Calculated properties

ordered NiGe0.25Si0.75 in Pm; PET-OMat-S (machine-learned potential); Voigt–Reuss–Hill shear modulus 57.38 GPa; VRH Young's modulus 153.3 GPa
TiMoCo4 in P-6m2; SevenNet-l3i5 (machine-learned potential); Voigt–Reuss–Hill shear modulus 66.42 GPa; VRH Young's modulus 180.1 GPa; single-crystal elastic constant C11 336.1 GPa; single-crystal elastic constant C12 151.1 GPa; single-crystal elastic constant C13 149.7 GPa; single-crystal elastic constant C33 300.4 GPa
ZnCd3Se4 in P-43m; Stillinger-Weber (force field); Voigt–Reuss–Hill shear modulus 31.63 GPa; VRH Young's modulus 80.19 GPa; single-crystal elastic constant C11 91.60 GPa; single-crystal elastic constant C12 40.42 GPa; single-crystal elastic constant C44 36.45 GPa; Voigt-Reuss-Hill Poisson ratio ν_VRH 0.268
MgCu2HfO4 in P-6m2; PET-OMat-S (machine-learned potential); Voigt–Reuss–Hill shear modulus 25.50 GPa; VRH Young's modulus 71.87 GPa; single-crystal elastic constant C11 164.7 GPa; single-crystal elastic constant C12 132.0 GPa; single-crystal elastic constant C13 95.78 GPa; single-crystal elastic constant C33 211.4 GPa